ωB97M-V/SMD//B3LYP-D4 with no outer waters run on SbCl₆⁻ (aq), singlet state, octahedral geometry finished: Sb-Cl bond order (Wiberg) = 0.62